Task: estimate the PBE result for BaPbSi2O6 (Amm2) (remark: doubtful: it relaxed to a cell whose proportions differ from the given one's by over 8%).
Answer: formation enthalpy -2.33 eV per atom